r²SCAN gives the P–P complex (P_N–P_N) in gallium nitride (minimum-energy configuration at every charge state) (remark: not checked against measurements) a lowest principal value of the elastic dipole (positive if it expands the crystal) (charge +2, Fermi level at the valence band top) of 18.0 eV, a middle principal value of the elastic dipole (positive if it expands the crystal) (charge +2, Fermi level at the valence band top) of 39.3 eV and a highest principal value of the elastic dipole (positive if it expands the crystal) (charge +2, Fermi level at the valence band top) of 43.2 eV.
HSE06+D3(BJ) predicts that an O dangling bond (backed by two Hf) with added H near the interface of amorphous HfO2 on monolayer WSe2 (1.1 Å into the amorphous HfO2 from interface 1) (remark: one site in one model; a lower structure may be missing; not checked against measurements) has a binding energy (positive if bound) relative to interstitial H 5.3 Å into the amorphous HfO2 (Fermi level at the VBM of monolayer WSe2) of 0.94 eV, a binding energy (positive if bound) relative to interstitial H 5.3 Å into the amorphous HfO2 (Fermi level at mid-gap of monolayer WSe2) of 0.94 eV and a binding energy (positive if bound) relative to interstitial H 5.3 Å into the amorphous HfO2 (Fermi level at the CBM of monolayer WSe2) of 0.47 eV.
HSE06 (relaxed in HSE06) predicts that Cl on O's site in amorphous In-Ga-Zn oxide (In:Ga:Zn = 1:1:4) (mean over sites) (remark: a learned potential made the glass; not checked against measurements; some of its traps are shallow in r2SCAN, and may ionise in a larger cell) has a transition level below conduction band (+1/-1) of -0.63 eV.
scalar-relativistic ωB97M-V gives an isolated K⁰–Nb⁰ atom pair (lowest electronic state found, relative to the separated-atom limit) (remark: not checked against measurements) an interaction energy (0.25 Å apart) of 8367.4 eV, an interaction energy (0.3 Å apart) of 5522.8 eV, an interaction energy (0.35 Å apart) of 3851.7 eV, an interaction energy (0.4 Å apart) of 2674.6 eV, an interaction energy (0.45 Å apart) of 1906.1 eV and an interaction energy (0.5 Å apart) of 1403.6 eV.
ωB97M-V//ωB97X-D3(BJ) gives the gas-phase dissociative electron attachment e⁻ + GaH2(OiPr) → GaH(OiPr)⁻ + H (remark: not checked against measurements) a thermochemical threshold energy at 0 K of 1.76 eV.
HSE06 ΔSCF on r²SCAN geometries predicts that a Zn atom (neighbours O at 1.91, 1.94, 2.03 and 2.03 Å; nearest metal Zn at 2.94 Å; 4.0 Å from the defect) at an O vacancy (charge +2; the missing O was bonded to 4 In; nearest metals In at 2.1 Å, In at 2.3 Å, In at 2.6 Å, In at 2.7 Å and Zn at 3.0 Å) in amorphous InZnO_x (In/Zn = 1/1) (remark: not checked against measurements; a learned potential made the glass; includes a lasting rearrangement of the glass; without the cell's charged background, about 0.2 eV higher per unit of positive charge) has a core-level Zn 2p binding-energy shift (relative to its element's mean in the defect-free film) of -0.05 eV.
ωB97M-V with measured sublimation enthalpies and rev-vdW-DF2's formation energy of the solid predicts that the reaction 3 IrF6(g) + 11/2 SiH2Cl2(g) → Ir3Si(s) + 9/2 SiF4(g) + 11 HCl(g) (remark: this method missed its lab check) has a reaction enthalpy at 298 K of -39.42 eV.
HSE06 on r²SCAN geometries predicts that an O atom (bonded to 2 In and 1 Ga at 1.85 to 2.15 Å) in low-density non-crystalline InGaZnO4 (mass density 5.24 g/cm³) (melt-quench model no. 5, without defects) (remark: such values missed their lab check; a learned potential made the glass) has a quadrupole coupling C_Q of ¹⁷O of 3.60 MHz.
r²SCAN on HSE06 geometries predicts that the As–B complex (As_Si–B_Si) in low quartz (silica) (charge -1, spin 1/2, about C1 symmetry, nucleus: O with 1 Si at 1.61 Å and 1 As at 1.75 Å, 1.75 Å from the atom with the most spin) (remark: this charge is never the stable one) has a quadrupole coupling eQVzz/h of ¹⁷O of -7.40 MHz and a net spin on the atom (in its Voronoi cell) of 0.039 electrons.
r²SCAN with HSE06 band edges gives a Ga atom occupying a Ge lattice site (Ga_Ge) in zinc-blende GeSi (at the chemical-potential limit giving the lowest formation energy, Δμ(Ga) = 0 eV, Δμ(Ge) = 0 eV (elemental references)) (remark: not checked against measurements) a formation energy with Fermi level at valence band top (charge -1) of 0.76 eV and a formation energy with Fermi level in mid gap of 0.21 eV.
HSE predicts that Ga- and F-doped o-Hf0.5Zr0.5O2 (Pca2₁), Ga on 6.25% of cation sites and F on 3.12% of anion sites (no applied stress, random alloy modelled by one Hf15Zr15Ga2O62F2 SQS, single-domain, axis convention: 1 the longest axis, 3 parallel to P on the fluorite-referenced branch) (remark: not checked against measurements) has an elastic constant C44 of 84 GPa, an elastic constant C55 of 67 GPa and an elastic constant C66 of 109 GPa.
r²SCAN+rVV10//rev-vdW-DF2 predicts that CH3C(CH2)OH* → CH3C(CH)OH* + H* on Ru(10-11) (remark: the same calculation in rev-vdW-DF2 missed its lab check) has an activation barrier from the adsorbed reactant of 0.34 eV and an energy of the transition state relative to the gas-phase reactant of -1.71 eV.
HISS predicts that a defect-free In-O bonding site near the interface of an a-SiO2 film on a-InGaZnO4 (model 2) (0.2 Å into the amorphous SiO2 from interface 2, total charge 0, reaction: In-O + H2O → In-OH + H-O) (remark: one path at one site in one model; the bonds that change differ from those named; not checked against measurements) has an energy of the transition state relative to the neutral site alone and H2O in the gas of 0.97 eV and an energy of the final state relative to the neutral site alone and H2O in the gas of 0.41 eV.
LDA predicts that Ce-doped tetragonal Hf0.5Zr0.5O2 (P42/nmc) with 12.5% of the cation sites substituted (in-plane lattice fixed to the polar phase's (001) plane at -2% biaxial strain, most stable orientation of this phase, one Hf14Zr14Ce4O64 special quasirandom structure) (remark: the same calculation in r2SCAN+rVV10 missed its lab check) has a mean static permittivity (at fixed strain) of 39.3, a static permittivity normal to the film (at fixed strain, with its fourfold axis along the film's normal) of 22.7, a lowest principal static permittivity (at fixed strain) of 22.7, a middle principal static permittivity (at fixed strain) of 43.4 and a highest principal static permittivity (at fixed strain) of 51.8.
RPBE//rev-vdW-DF2 predicts that CH3OH adsorbed on Al-terminated γ-TiAl(110) (remark: the same calculation in rev-vdW-DF2 missed its lab check) has an adsorption energy (negative if bound) of -0.30 eV and a formation energy (against CH4(g), H2O(g) and H2(g)) of 0.99 eV.
r²SCAN+rVV10 gives the reaction Si3H8(g) → SiH(SiH3)2* + H* (dissociative adsorption) at the two atoms of the upper terrace's last dimer (bare Si and bare Si) on otherwise H-covered Si(001)-(2×1) with SB steps (rebonded) (A = 4.73 nm² per surface cell) (remark: this method missed its lab check on barriers) an activation barrier (from the adsorbed state) of 0.19 eV, a transition-state energy (relative to the separated reactants) of -0.26 eV, a reverse barrier of 2.26 eV and an overall barrier (largest rise from any state to a later one) of 0.19 eV.
r²SCAN predicts that an O atom (bonded to 2 Ga and 1 Zn; 3.10 Å from the defect) at an O vacancy (charge +2; the missing O was bonded to 3 Ga; nearest metals Ga at 1.9 Å, Ga at 1.9 Å, Ga at 2.4 Å, Zn at 2.7 Å and Zn at 3.1 Å) in amorphous oxide with a metal composition of In:Ga:Zn = 1:3:2 (remark: not checked against measurements; a learned potential made the glass; without the cell's charged background, about 0.2 eV higher per unit of positive charge; with the core hole its sign may differ) has an initial-state O 1s binding-energy shift (relative to its element's mean in the defect-free film) of -0.39 eV and an initial-state O 1s binding-energy shift (relative to the same atom without the defect) of 0.19 eV.
LDA on r²SCAN geometries gives [010](101) slip in titanium monosilicide [Pnma] (1.02 Å separation of the atomic planes across the slip cut, lattice constants a > c > b) (remark: not checked against measurements) a unstable stacking fault energy (relaxed only along the normal) of 3110 mJ/m².
B2GP-PLYP-D3(BJ)//ωB97X-D3(BJ) predicts that the gas-phase dissociative electron attachment e⁻ + AgCl(CNMe) → Ag(CNMe)⁻ (as loosely held pieces) + Cl (CNMe: methyl isocyanide) (remark: not checked against measurements) has a thermochemical threshold energy at 0 K of 3.21 eV.
GGA-PBEsol gives the Ta vacancy at the 1/2⟨111⟩ 71° mixed dislocation in Ta [Im-3m] (Burgers vector 1/2⟨111⟩, line along ⟨111⟩, glide plane (110), one defect per 8.5 Å of line) a distance of its best site from the core's centre of 1.3 Å.
ωB97M(2)//PBE0-D3(BJ) gives the gas-phase reaction SiI3N(C(CH3)(NCH(CH3)2))(CH(CH3)2) → SiI2N(C(CH3)(NCH(CH3)2))(CH(CH3)2) + I a reaction enthalpy at 298 K of 257.1 kJ/mol.
rev-vdW-DF2 gives atomic H adsorbed on Ru/Si-terminated CsCl-type RuSi(110) precovered with 1.2 dmbd per nm² (1.7 nm² cell, dmbd: 2,3-dimethylbutadiene) a net Bader charge on the adsorbate of -0.20 e, a work function change on adsorption of -0.01 eV and a highest harmonic wavenumber of the adsorbate of 1818 cm-1.
RPBE//rev-vdW-DF2 predicts that IrCl(CO)3 adsorbed on IrAl(110) exposing both Al and Ir atoms (remark: the same calculation in rev-vdW-DF2 missed its lab check; some starts fell apart, so it may be short-lived) has an adsorption energy (negative if bound) of -1.36 eV and a formation energy (against Ir(s), CH4(g), H2O(g), HCl(g) and H2(g)) of 4.76 eV.
HSE06 ΔSCF on r²SCAN geometries gives a metal with a share of the trapped electrons at an O vacancy (charge 0) in amorphous oxide with a metal composition of In:Ga:Zn = 10:1:1 (remark: not checked against measurements; a learned potential made the glass; most sites may ionize in a larger cell; some sites include a lasting rearrangement of the glass) a core-level In 3d binding-energy shift (relative to its element's mean in the defect-free film, mean over 27 sites where that is In) of -0.39 eV, a core-level In 3d binding-energy shift (relative to its element's mean in the defect-free film, lowest of 27 sites where that is In) of -0.92 eV, a core-level In 3d binding-energy shift (relative to its element's mean in the defect-free film, highest of 27 sites where that is In) of 0.20 eV, a scatter (1σ) of the core-level In 3d binding-energy shift (over 27 sites where that is In) of 0.27 eV, a core-level In 3d binding-energy shift (relative to its element's mean in the defect-free film, mean over the 3 sites where it's bonded to 3 O) of -0.09 eV and a core-level In 3d binding-energy shift (relative to its element's mean in the defect-free film, mean over the 15 sites where it's bonded to 4 O) of -0.46 eV.
HSE06 (partly with r²SCAN force constants) + T-matrix and Boltzmann transport predicts that La on Ga's site in zinc-blende GaP [F-43m] (neutral) (remark: the same calculation in r2SCAN missed its lab check; from a small supercell, whose images affect the defect strongly) has a lattice thermal conductivity at 300 K (1e17 defects/cm³) of 113 W/(m K), a lattice thermal conductivity at 300 K (1e18 defects/cm³) of 105 W/(m K), a lattice thermal conductivity at 300 K (1e19 defects/cm³) of 72.0 W/(m K), a lattice thermal conductivity at 300 K (1e20 defects/cm³) of 29.8 W/(m K) and a lattice thermal conductivity at 300 K (1e21 defects/cm³) of 9.49 W/(m K).
LDA gives wurtzite Al0.67Sc0.33N with Ga on 8.33% of the cation sites ((0001) film at +3% biaxial strain, one quasi-random Al28Sc16Ga4N48 cell) (remark: the same calculation in r2SCAN+rVV10 missed its lab check) an optical permittivity perpendicular to c of 5.56 and an optical permittivity along c of 5.98.
rev-vdW-DF2//r²SCAN+rVV10 predicts that the reaction MoOF4 → MoF4* + O* on bare Co(0001) slab (A = 0.84 nm² per cell) (remark: r2SCAN+rVV10 missed its lab check on barriers; a higher saddle may lie on the way; a lower path may exist; a structure isn't fully relaxed) has a transition-state energy (relative to the separated reactants) of -0.39 eV.
HSE06 on r²SCAN+rVV10 geometries predicts that Ca+Zr co-substituted AlN in the zinc blende structure (cation site fractions: Ca 25%, Zr 25%) (zero external stress, random alloy modelled by one Al24Ca12Zr12N48 SQS) (remark: not checked against measurements) has a highest filled level relative to the wurtzite phase's (aligned at the anions) of -0.06 eV and a lowest empty level relative to the wurtzite phase's (aligned at the anions) of -0.19 eV.
LAK on r²SCAN geometries predicts that an O atom (bonded to 2 Ga and 2 Zn at 1.91 to 2.13 Å) in amorphous In-Ga-Zn oxide (In:Ga:Zn = 2:1:1) (defect-free, quenched sample 2) (remark: such values missed their lab check; a learned potential made the glass; the sign means little, as η is near 1) has a quadrupole coupling C_Q of ¹⁷O of -2.42 MHz.
r²SCAN+rVV10 gives trisilylamine adsorbed on hydroxylated monoclinic ZrO2(-111), with 4.5 bridging OH per nm² (0.75 intact molecules per nm²) a deformation energy of the surface of 1.02 eV, a deformation energy of the adsorbate of 2.50 eV, an interaction energy of the deformed adsorbate and surface of -4.97 eV and a nonlocal dispersion term of the adsorption energy of -0.59 eV.
r²SCAN-D4//PBE0-D3(BJ) predicts that the gas-phase reaction Hf(nPr)4 → HfH(nPr)3 + propene (remark: not checked against measurements) has a reaction enthalpy at 298 K of 121.6 kJ/mol.
r²SCAN gives interstitial C next to interstitial H in C [Fd-3m] (charge -1, Cs symmetry, atom: the defect's H, with 1 C as neighbours) an on-site force constant (stiffest axis, with all other atoms held) of 50.3 eV/Å², an on-site force constant (middle axis, with all other atoms held) of 11.4 eV/Å², an on-site force constant (softest axis, with all other atoms held) of 10.4 eV/Å² and a harmonic zero-point energy with H less that with D of 127 meV.